DFT results

Within DFT-r2SCAN, Fe5WP3 (#38) is found to have a formation energy of -0.27 eV atom⁻¹.
PdRh2Co3 (#155) was studied in DFT-r2SCAN, where its formation energy equals 0.05 eV atom⁻¹.
Within r²SCAN+rVV10, InAlSe2S (Cc) is found to have a formation energy of -0.87 eV atom⁻¹.
Within DFT-r2SCAN, Zr2GeO2 (#164) is found to have a formation energy of -2.37 eV atom⁻¹.
Ti2CO2 (Pmn21) was studied in r²SCAN+rVV10, where its formation energy equals -2.37 eV atom⁻¹.
In5Pd2Mg3 (#166) (NSP calculation) was studied in DFT-r2SCAN, where its formation energy equals -0.22 eV atom⁻¹.
Within r²SCAN+rVV10, Hf2Si3Bi2 (#11) is found to have a formation energy of -0.40 eV atom⁻¹.
Within DFT-r2SCAN, Ta2ZrGe3 (#14) is found to have a formation energy of -0.48 eV atom⁻¹.